## wurtzite aluminum nitride (#186), O–Si defect pair (O_N–Si_Al), charge +1, spin 1/2, about Cs symmetry, nucleus: N with 1 Si at 1.78 Å and 3 Al at 1.92 to 1.95 Å, 1.78 Å from the atom with the most spin, mean of 2 alike
PBEsol on HSE06 geometries results
remark: this charge is never the stable one
isotropic ¹⁴N hyperfine coupling a: 22.3 MHz
axial ¹⁴N hyperfine coupling b (A∥ = a + 2b): 2.65 MHz
quadrupole coupling eQVzz/h of ¹⁴N: 0.98 MHz
net spin on the atom (in its Voronoi cell): 0.059 electrons